| crystal | space group | functional | remark | result |
|---|---|---|---|---|
| ZnGa2O4(100)/Ba3TiS5(001) heterojunction | - | r2SCAN+rVV10 with HSE06 band edges | - | valence-band edge of ZnGa2O4 above that of Ba3TiS5 -3.27 eV; conduction-band edge of ZnGa2O4 above that of Ba3TiS5 -1.05 eV |
| InxGa1−xAs (x = 0.5)/InP heterojunction on a (001) In0.375Ga0.625As substrate | - | HSE06 + SOC | - | conduction-band edge of InP above that of In0.5Ga0.5As 0.256 eV; valence-band edge of In0.5Ga0.5As above that of InP 0.439 eV; theoretical bandgap of In0.5Ga0.5As 0.708 eV; theoretical bandgap of InP 1.40 eV |
| GaSb(110) with a ThP(100) overlayer | - | r2SCAN+rVV10 | this method failed a lab check: work of separation | work of separation W_sep 1.09 J/m² |
| Pm-3m Fe4N(111) on Fm-3m K2Se(111) | - | r2SCAN+rVV10 with HSE06 band edges | this method failed a lab check: a barrier's change between two metals on one substrate | barrier height Φ_Bn 0.266 eV; barrier height Φ_Bp 2.69 eV |
| Ba3O2Te | I4/mmm | r2SCAN | - | magnetic moment 0.00 μ_B/atom |
| LiBr(100)/RbLaO2(10-14) heterojunction | - | r2SCAN+rVV10 with HSE06 band edges | - | valence-band edge of LiBr above that of RbLaO2 -0.234 eV; conduction-band edge of LiBr above that of RbLaO2 1.15 eV |
| TiW(110) [bcc (110)] deposited on ZnSe(110) | - | r2SCAN+rVV10 with HSE06 band edges | this method failed a lab check: a barrier's change between two metals on one substrate | barrier height Φ_Bn 0.336 eV; barrier height Φ_Bp 2.01 eV |
| AlGaAs2(001) covered by Eu | - | r2SCAN with HSE06 band edges | this method failed a lab check: a barrier's change between two contacts on one III–V crystal; this method failed a lab check: a barrier's change between two nitrides or other such compounds on Si or Ge | barrier height Φ_Bn 0.429 eV; barrier height Φ_Bp 1.31 eV |
| LaPd/HfO2 interface | - | r2SCAN with HSE06 band edges | a learned potential made the glass; doubtful | barrier height Φ_Bp 4.46 eV |
| KZnF3(110) with a TiAlN2(001) [rock salt (100)] overlayer, fit 3 | - | r2SCAN+rVV10 | - | minimum distance across the interface d_min 1.89 Å; interface dipole Δ -2.94 eV |
| HfPt/HfO2 interface | - | r2SCAN with HSE06 band edges | a learned potential made the glass; doubtful | barrier height Φ_Bp 4.28 eV |
| Ni3Be2ZnGe | Cmcm | r2SCAN | - | heat of formation -0.29 eV atom⁻¹ |